Calculated properties

Ba2IrBiN (P4/mmm) was studied in r2SCAN+rVV10, where its V/N equals 27.8 Å3/atom.

Within r2SCAN, Ca3Pd6In2 (Im-3m) is found to have a V/N of 21.0 Å3/atom.

Br₂CeI₄K₂ (C2/m) was studied in r2SCAN+rVV10, where its V/N equals 40.2 Å3/atom.

Within r2SCAN, Mg4Zn2In5 (P2/m) is found to have a V/N of 21.6 Å3/atom.

BaMnFeAs2 (I-4m2) was studied in r2SCAN, where its V/N equals 22.4 Å3/atom.

Within r2SCAN, FeGeNa₂S₄ (I-4) is found to have a V/N of 23.0 Å3/atom.

Within r2SCAN+rVV10, RbNpS2 (R-3m) is found to have a V/N of 28.7 Å3/atom.

Within r2SCAN+U, Cl₅FrU (C2/m) is found to have a V/N of 34.3 Å3/atom.

BaSn2I6 (R-3m) was studied in r2SCAN+rVV10, where its V/N equals 44.0 Å3/atom.

Within r2SCAN, LaP₂Rh₅ (Immm) is found to have a V/N of 15.7 Å3/atom.

Within r2SCAN+rVV10, AgBr₅KSb (C2/c) is found to have a V/N of 33.3 Å3/atom.

CaIn₄LaNi₂ (Amm2) was studied in r2SCAN, where its V/N equals 22.0 Å3/atom.

Ca2Mg3Au2In (Cm) was studied in r2SCAN, where its V/N equals 23.7 Å3/atom.

CaSc2Cu4Si4 (Immm) was studied in r2SCAN, where its V/N equals 15.6 Å3/atom.

Within r2SCAN, La2RuC4 (Ibam) is found to have a V/N of 15.8 Å3/atom.

Within r2SCAN+rVV10, LiNa₃Te₆Th₂ (C2/m) is found to have a V/N of 32.1 Å3/atom.

Within r2SCAN, AgAl₂MgSr (Imm2) is found to have a V/N of 23.4 Å3/atom.

Within r2SCAN, Nb₃O₂₄Sc₁₁ (P1) is found to have a V/N of 11.3 Å3/atom.

AuBa₆Zn₅ (Cmmm) was studied in r2SCAN, where its V/N equals 33.5 Å3/atom.

Within r2SCAN+rVV10, RbLiCaI4 (P21/m) is found to have a V/N of 38.4 Å3/atom.

Pd₂Si₂Y (I4/mmm) was studied in r2SCAN, where its V/N equals 17.0 Å3/atom.

GeI₂Sr₄Te (P2/m) was studied in r2SCAN+rVV10, where its V/N equals 38.0 Å3/atom.

Cs₂NaCmCl₆ (Fm-3m) was studied in r2SCAN+rVV10, where its V/N equals 31.1 Å3/atom.

Within r2SCAN, Si₃Ti₂Zr₃ (P6₃/mcm) is found to have a V/N of 17.5 Å3/atom.